Calculated properties

Q: What does SevenNet-0 (machine-learned potential) give for YSc4N5 [R-3m]?
A: The formation energy from the elements is -1.88 eV per atom.

Task: estimate the PET-OMat-S (machine-learned potential) result for YNiPb3 [Cmmm].
Answer: formation energy from the elements -0.10 eV per atom

Q: What does PET-OMat-S (machine-learned potential) give for Sc7AlN8 [C2/m]?
A: The formation energy from the elements is -1.84 eV per atom.

Q: What does MACE-MPA-0 (machine-learned potential) give for Al7 Ni3 [Im-3m]?
A: The formation energy from the elements is -0.45 eV per atom.

Task: estimate the PBEsol result for C1 Si2 [P3m1].
Answer: formation energy from the elements 0.19 eV per atom

Q: What does PW91 give for Cd2 Hg2 S1 Te3 [Pm]?
A: The formation energy from the elements is -0.34 eV per atom.

Task: estimate the LDA result for As2 B3 In1 N2 [Imm2].
Answer: formation energy from the elements 0.24 eV per atom

Q: What does WC give for Hf1 N2 Si1 [P4/mmm]?
A: The formation energy from the elements is -0.67 eV per atom.